## ordered Cs0.5Rb0.25K0.25I (space group P2/m)
DFT-HSE06 results
theoretical energy band gap: 4.93 eV

## La5PtGe2 (space group Pbam)
DFT-r2SCAN results
E_f: -0.91 eV per atom

## Mg3Ir2In (space group Cmmm)
DFT-r2SCAN results
bandwidth of hyperbolic dispersion: 0.00 eV
average interband ε₂ between 800 and 2500 nm: 42

## CaY2VO6 (space group P1)
r²SCAN+U shifted to the HSE06 gap results
refractive index in the long-wavelength limit: 1.99
optical permittivity ε_opt: 3.96
real part of the complex refractive index at 589 nm: 2.04
optical birefringence (λ → ∞): 0.101
optical birefringence at 589 nm: 0.111
ν_d: 28